Compound, Symmetry, Case, Theory, Result
alpha-Al2O3, R-3c, "Mo on Al's site, charge +1, spin 1, about C1 symmetry, nucleus: Al with 6 O at 1.85 to 1.97 Å, 3.29 Å from the atom with the most spin", PBEsol on HSE06 geometries, e²qQ/h of ²⁷Al 2.04 MHz; local spin population from Voronoi analysis 0.006 electrons
wurtzite aluminum nitride, "P6_3mc, #186", "pair made of a germanium atom occupying an aluminum lattice site and the nitrogen vacancy (GeAl–VN), charge +1, spin 1/2, about Cs symmetry, nucleus: Al with 3 N at 1.86 to 1.89 Å, 3.11 Å from the atom with the most spin, mean of 2 alike", HSE06 hybrid DFT, e²qQ/h of ²⁷Al 13.5 MHz; quadrupolar asymmetry parameter ηQ 0.35; local spin population from Voronoi analysis 0.142 electrons; Ns↑ − Ns↓ in the atom's PAW sphere 0.013 electrons; PAW-sphere p spin population of the atom 0.022 electrons; d-projected spin magnetization within the atom's PAW sphere 0.008 electrons